Simulation summary

| compound | symmetry | case | functional | result | measured |
|---|---|---|---|---|---|
| rock-salt ScSe | Fm3̄m | - | DFT (PBE) | bulk modulus K 82 GPa | - |
| ordered Cd₀.₅Zn₀.₅Te | P3m1 | +1.5% uniaxial strain along [11-20] | bond-order (force field) | E(ε) − E(0) 1.138 meV atom⁻¹; uniaxial stress (tension positive) 0.758 GPa | - |
| GaInO₃ | Cm | +1.5% uniaxial strain along [010] | PBE+D3 | calculated E_g^dir 1.056 eV | unstrained GaInO3 (β-Ga2O3 type, C2/m): band gap = 3.3 eV (approximate) |
| TiWCP | P-6m2 | +0.5% uniaxial strain along [0001] | DFT (PBE) | lattice parameter a 3.182 angstrom; lattice constant c 11.48 angstrom; density 9.061 g/cm^3; average nearest-neighbor distance 2.252 angstrom; shortest C nearest-neighbour distance 2.159 angstrom; maximum first-shell bond length around carbon 2.167 angstrom | - |